Simulation summary

| Formula | Symmetry | Case | Functional | Remark | Ordinary weak-field Hall coefficient at 295 K (negative if electron-like) (field along a) [×10⁻¹⁰ m³/C] | Ordinary weak-field Hall coefficient at 295 K (negative if electron-like) (field along b) [×10⁻¹⁰ m³/C] | Ordinary weak-field Hall coefficient at 295 K (negative if electron-like) (field along c) [×10⁻¹⁰ m³/C] | Ordinary weak-field Hall coefficient at 295 K (negative if electron-like) (averaged over directions) [×10⁻¹⁰ m³/C] |
|---|---|---|---|---|---|---|---|---|
| orthorhombic IrYGe2 | Immm, No. 71 | r2SCAN-relaxed structure, a < b < c | r2SCAN + spin-orbit coupling + Boltzmann transport with a constant mean free path | the same calculation in r2SCAN missed its lab check; so anisotropic that a polycrystal's value can lie far from the mean | -24.1 | 5.41 | 5.00 | -4.57 |